First-principles data

| crystal | system | theory | remark | result |
|---|---|---|---|---|
| atomic Br adsorbed on hydroxylated monoclinic HfO2(-111), with 2.3 terminal OH and 2.3 bridging OH per nm² | coverage 0.76 per nm² | r2SCAN+rVV10 | not checked against measurements | Ead (negative values indicate attraction to the surface) -1.08 eV; adsorption energy with respect to 1/2 Br2(g) 0.09 eV |
| ZrCl4 on Si(100)-(2×1) with each dimer atom capped by a single F | coverage 0.85 per nm², intact | HSE06-D3//r2SCAN+rVV10 | not checked against measurements; at best metastable, as a reacted form is lower in r2SCAN+rVV10 | Ead (negative values indicate attraction to the surface) -0.72 eV |
| 1,2,4-triazole adsorbed on amorphous SiO2 with 4.1 OH per nm² | coverage 0.69 per nm², intact | r2SCAN+rVV10 | this method missed its lab check; distant slab atoms move, so it may depend on the cell's size; one small patch, and a learned potential made the glass; the surface is metastable, as it has a lower form | Ead (negative values indicate attraction to the surface) -1.26 eV |
| Ru(PF3)5 adsorbed on Ru(0001) with an N precoverage of 3.8 nm⁻² | 1.59 nm² cell | RPBE//rev-vdW-DF2 | the same calculation in rev-vdW-DF2 missed its lab check on clean surfaces | adsorption energy, with more negative values meaning stronger binding 0.41 eV; adsorption energy difference from the bare surface (positive if weaker) -0.01 eV |
| vinyltrimethylsilane adsorbed on hydroxylated α-Al2O3(0001), with 15.3 bridging OH per nm² | coverage 0.73 per nm², intact | ωB97M-V//r2SCAN+rVV10 | not checked against measurements | Ead (negative values indicate attraction to the surface) -0.62 eV |
| Zr(NMe2)4 adsorbed on β-Si3N4(0001) with 6.0 F and 6.0 NH per nm² | coverage 0.67 per nm², intact | HSE06-D3//r2SCAN+rVV10 | not checked against measurements; at best metastable, as a reacted form is lower in r2SCAN+rVV10 | Ead (negative values indicate attraction to the surface) -0.76 eV |
| SiH3Cl/Mo(110) adsorption system | - | rev-vdW-DF2 | this method missed its lab check; some starts fell apart, so it may be short-lived | adsorption energy, with more negative values meaning stronger binding -2.51 eV; ΔEf (vs. SiH4(g), HCl(g), H2(g)) -3.27 eV |